At the r2SCAN+rVV10 with HSE06 band edges level, the Si-ended La₂SiO₅(010)–Pd(111) interface shows an electron Schottky barrier of 3.06 eV. According to r2SCAN with HSE06 band edges, AuCu on GaN(000-1) (remark: this method failed its lab check) has an electron Schottky barrier of 2.54 eV and a hole Schottky barrier of 0.61 eV. At the r2SCAN with HSE06 band edges level, a NiAs contact on InP(001) (remark: this method failed a lab check: a barrier's change between two contacts on one III–V crystal; this method failed a lab check: a barrier's change between two nitrides or other such compounds on Si or Ge) shows an electron Schottky barrier of 0.32 eV and a hole Schottky barrier of 1.01 eV. At the r2SCAN with HSE06 band edges level, a Hf₃Si₂ contact on Si(001), with Au segregated at the interface (remark: this method failed its lab check) shows an electron Schottky barrier of 0.39 eV and a hole Schottky barrier of 0.72 eV. According to r2SCAN with HSE06 band edges, a LaRh₃ contact on AlN(0001) (remark: this method failed its lab check) has an electron Schottky barrier of 2.55 eV and a hole Schottky barrier of 3.06 eV. According to r2SCAN+rVV10 with HSE06 band edges, Fm-3m Ca(111) on P-3m1 Li2CeN2(0001) (remark: this method failed a lab check: a barrier's change between two metals on one substrate) has an electron Schottky barrier of 1.39 eV and a hole Schottky barrier of 1.29 eV. According to r2SCAN+rVV10 with HSE06 band edges, Ir₂Si(001)/AgGaS₂(110) (remark: this method failed a lab check: a barrier's change between two metals on one substrate) has an electron Schottky barrier of 0.91 eV and a hole Schottky barrier of 1.36 eV. According to r2SCAN+rVV10 with HSE06 band edges, Im-3m Ta(110) on Fd-3m Si(110) (remark: this method failed a lab check: a barrier's change between two metals on one substrate) has an electron Schottky barrier of 0.56 eV and a hole Schottky barrier of 0.55 eV. When Ta on Si is measured, the Schottky barrier for electrons is 0.59 eV (n-type; contact is a silicide of the listed metal). At the r2SCAN+rVV10 with HSE06 band edges level, V(100)/h-BN monolayer shows an electron Schottky barrier of 1.988 eV and a hole Schottky barrier of 3.632 eV. At the r2SCAN with HSE06 band edges level, a TaPt₃ contact on c-BN(001) (remark: this method failed its lab check) shows an electron Schottky barrier of 3.56 eV and a hole Schottky barrier of 2.22 eV. At the r2SCAN with HSE06 band edges level, an Y contact on O-terminated diamond(111) (remark: this method failed its lab check) shows an electron Schottky barrier of 4.29 eV and a hole Schottky barrier of 1.01 eV. At the r2SCAN+rVV10 with HSE06 band edges level, the BaWO₄(001)–Tl(0001) interface shows an electron Schottky barrier of 1.74 eV. According to r2SCAN with HSE06 band edges, an Er₃Si₅ contact on 6H-SiC(0001) (remark: this method failed its lab check; 4f levels left out) has an electron Schottky barrier of 1.43 eV and a hole Schottky barrier of 1.48 eV. At the r2SCAN+rVV10 with HSE06 band edges level, V₃S(100)/GeS(100) (remark: this method failed a lab check: a barrier's change between two metals on one substrate) shows an electron Schottky barrier of 0.40 eV and a hole Schottky barrier of 1.29 eV. At the r2SCAN with HSE06 band edges level, a PdSi contact on AlGaN₂(10-10) (remark: this method failed its lab check) shows an electron Schottky barrier of 1.57 eV and a hole Schottky barrier of 2.61 eV. According to r2SCAN+rVV10 with HSE06 band edges, the Li₃PO₄(110)–Mo(110) interface has an electron Schottky barrier of 4.16 eV.